Calculated properties

r²SCAN+rVV10 run on monoclinic TaPt2S4 in C2/m (remark: the magnetic order is undecided) finished: net moment = 0.1 μB/atom
r²SCAN, Reuss's bound at 300 K run on cubic K2LaSb3O10 in P23 finished: Reuss bulk modulus at 300 K by r2SCAN = 100.2 GPa